Rb3Cs5Te4 (Pm) / r2SCAN+D3(BJ) (remark: doubtful: it includes the strain energy of another functional's geometry) / energy of mixing from Cs2Te and Rb2Te in the Pnma structure: 0.312 meV/atom